Within ωB97M-V//ωB97X-D3(BJ), the gas-phase dissociative ionization e⁻ + GaCl3(NMe3) → GaCl2(NMe3) + Cl⁺ + 2 e⁻ (remark: not checked against measurements) is found to have a thermodynamic threshold (T = 0 K) of 17.55 eV.

Within B2GP-PLYP-D3(BJ)//ωB97X-D3(BJ), dissociative electron capture by gaseous MoH$_3$ to give MoH$_2$⁻ and atomic hydrogen (remark: not checked against measurements) is found to have a thermodynamic threshold (T = 0 K) of 1.44 eV.

Within PBE0-D3(BJ)//ωB97X-D3(BJ), dissociative electron attachment to gas-phase MoOCl(OH) forming OH⁻ and MoOCl (remark: not checked against measurements) is found to have a thermodynamic threshold (T = 0 K) of 2.88 eV.

Within PBE0-D3(BJ)//ωB97X-D3(BJ), the gas-phase dissociative ionization e⁻ + BMe(OMe) → B(OMe)⁺ + CH3 + 2 e⁻ (remark: not checked against measurements) is found to have a thermodynamic threshold (T = 0 K) of 11.43 eV.

Within PBE0-D3(BJ)//ωB97X-D3(BJ), the gas-phase ion-pair formation e⁻ + InH(OiPr) → InH⁻ + OiPr⁺ (rearranged) + e⁻ (remark: not checked against measurements) is found to have a thermodynamic threshold (T = 0 K) of 7.12 eV.

the gas-phase ion-pair formation e⁻ + BH2Et → BH2⁻ + C2H5⁺ + e⁻ was studied in CCSD(T)//ωB97X-D3(BJ) (remark: not checked against measurements; a ground state's spin is unsure), where its thermodynamic threshold (T = 0 K) equals 12.16 eV.

dissociative electron attachment to gas-phase RuO$_2$(OH) forming OH⁻ and RuO$_2$ was studied in ωB97M-V//ωB97X-D3(BJ) (remark: not checked against measurements), where its thermodynamic threshold (T = 0 K) equals 1.31 eV.

the gas-phase dissociative ionization e⁻ + CF3CF2CHF2 → n-C3F7 + H⁺ + 2 e⁻ (parent molecule: 1,1,1,2,2,3,3-heptafluoropropane) was studied in r2SCAN-D4//ωB97X-D3(BJ), where its thermodynamic threshold (T = 0 K) equals 17.69 eV.

the gas-phase electron-impact dissociative ionization e + SiF$_2$(OH)$_2$ → SiF(OH)$_2$⁺ + F + 2e was studied in B2GP-PLYP-D3(BJ)//ωB97X-D3(BJ) (remark: not checked against measurements), where its thermodynamic threshold (T = 0 K) equals 14.38 eV.

the gas-phase ion-pair formation e⁻ + Hf(NMe2)2(OH) → Hf(NMe2)2⁺ + OH⁻ + e⁻ was studied in PBE0-D3(BJ)//ωB97X-D3(BJ) (remark: not checked against measurements), where its thermodynamic threshold (T = 0 K) equals 9.47 eV.

Within r2SCAN-D4//ωB97X-D3(BJ), dissociative electron capture by gaseous WOCl$_2$ to give WCl$_2$⁻ and atomic oxygen (remark: not checked against measurements; a ground state's spin is unsure) is found to have a thermodynamic threshold (T = 0 K) of 6.19 eV.

Within B2GP-PLYP-D3(BJ)//ωB97X-D3(BJ), the gas-phase dissociative electron attachment e⁻ + SnCl3(OtBu) → SnCl2(OtBu) + Cl⁻ (remark: not checked against measurements) is found to have a thermodynamic threshold (T = 0 K) of 0.05 eV.